compound	space group	system	method	remark	result
TlAlMo2O8	P-3m1	holes	r2SCAN + SOC	-	highest power factor over relaxation time (300 K) 15 ×10¹⁰ W/(m K² s); highest power factor over relaxation time (600 K) 24 ×10¹⁰ W/(m K² s); highest power factor over relaxation time (900 K) 27 ×10¹⁰ W/(m K² s)
MnTiO3	R3c	at 600 K	r2SCAN+U	-	frequency below which heat is carried (50%) 81 cm-1; frequency below which heat is carried (90%) 262 cm-1
triclinic RbH₃P₂O₆	P1̄	temp. 300 K	r2SCAN	-	frequency below which heat is carried (50%) 42 cm-1; frequency below which heat is carried (90%) 400 cm-1
Co2AlO4	Imma	-	r2SCAN+U	-	rms displacement along one axis at 298 K (Co) 0.057 Å; rms displacement along one axis at 298 K (Al) 0.058 Å; rms displacement along one axis at 298 K (O) 0.063 Å
orthorhombic Ba₂BiFeO₅	Cmc2₁	-	r2SCAN+U and HSE06	has imaginary modes	electronic permittivity 4.29; refractive index 2.07; birefringence 0.146; reflectance below the gap 0.122; electronic polarisability 19.6 Å³ per formula unit; highest polar longitudinal frequency 651 cm-1
rhombohedral Co₂FeSnO₆	R3	-	r2SCAN+U	-	rms displacement at 298 K (O, c) 0.072 Å; rms displacement at 298 K (O, perpendicular to c) 0.066 Å
Na2Ba2B10O17(OH)2	C2	-	r2SCAN	-	vibrational free energy (50 K) 124 meV/atom; vibrational free energy (100 K) 123 meV/atom; vibrational free energy (200 K) 117 meV/atom; vibrational free energy (298 K) 106 meV/atom; vibrational free energy (600 K) 46 meV/atom; vibrational free energy (1000 K) -80 meV/atom
tetragonal BaMg₂Si₂	I4/mmm	-	r2SCAN	-	superconducting temperature at other mu star (0.10) 0.00 K; superconducting temperature at other mu star (0.16) 0.00 K